First-principles data

With rVV10, we obtain for RhO$_{2}$F$_{6}$ [P$\bar{1}$] (at a pressure of 4 GPa) a computed electronic band gap of 0.0 eV.
Calculations on ordered Ge$_{0.125}$Si$_{0.875}$C [R3m] with LC-ωPBE+SOC yield a computed electronic band gap of 7.4 eV.
With HISS, we obtain for Cs2MgI2Cl2 [I4/mmm] (-2.25% uniaxial strain along [100]) a computed electronic band gap of 5.0 eV.
With MS0, we obtain for Ag$_{3}$IrSc$_{4}$ [P4/mmm] a computed electronic band gap of 0.0 eV.
With PBEsol, we obtain for Ba$_{3}$STe$_{2}$ [I4/mmm] (remark: doubtful: two programs disagree under PBEsol) a computed electronic band gap of 1.4 eV.
With HSE06, we obtain for BaRh2Zn [C2/m] a computed electronic band gap of 0.0 eV.
With HSE03, we obtain for NiCaAsN [P4/nmm] a computed electronic band gap of 0.0 eV.
Calculations on ordered In$_{0.5}$Ga$_{0.25}$Al$_{0.25}$As [Amm2] with LDA yield a computed electronic band gap of 0.0 eV.